{"compound": "wurtzite GaN", "space_group": "P6_3mc", "system": "Ca-for-Ga substitution, charge +1, spin 1, about Cs symmetry, nucleus: Ga with 4 N at 1.94 to 1.95 Å, 4.68 Å from the atom with the most spin, mean of 2 alike", "method": "DD-PBE0 on HSE06 geometries", "remark": "the isotropic part lacks core polarization", "⁶⁹Ga isotropic hyperfine coupling [MHz]": -7.28, "anisotropic part (A∥ − a_iso)/2 of the ⁶⁹Ga hyperfine interaction [MHz]": 1.62}